Task: estimate the GGA-PBE result for cubic Hf4CN3 in Pm-3m.
Answer: density 13.33 g/cm^3, mean nearest-neighbour distance 2.287 Å, a 4.573 Å, avg. distance from N to its 6 NNs 2.287 Å and avg. distance from C to its 6 NNs 2.287 Å

Q: What does GGA-PBEsol give for a (100)-oriented surface of orthorhombic Ga2AlAs2Sb in Pmn2_1 (6.2 Å film)?
A: The ionisation energy is 4.99 eV.

Task: estimate the r²SCAN result for a nanosheet of rhombohedral TiSnTaS6 in R3 (2 layers) (remark: doubtful).
Answer: workfunction 5.70 eV

Task: estimate the r²SCAN result for a cadmium atom occupying an indium lattice site (site 3 of 6) in trigonal In2NAs in P3m1 (16.7% Cd).
Answer: density of electronic states g(E) within roughly 0.4 eV on either side of the Fermi level 0.213 states/eV per atom

Q: What does GGA-PBEsol give for a neutral phosphorus vacancy in trigonal Ga2Al2N3P in P3m1 (32-atom cell)?
A: The average outward relaxation of the first-neighbor shell around the defect is -0.151 Å and the maximum atomic displacement in the host lattice is 0.335 Å.

Task: estimate the PET-OMat-S (machine-learned potential) result for cubic ordered PbTe0.25S0.75 in Pm-3m.
Answer: incompressibility 47 GPa

Task: estimate the PET-MAD-S 1.6 (machine-learned potential) result for monoclinic Mg3ZnCd2S3Se3 in Cm.
Answer: E_form -1.19 eV atom⁻¹

Task: estimate the MS2 result for hexagonal Hf3Fe3Pb2Ge in P-6.
Answer: calculated electronic band gap 0.00 eV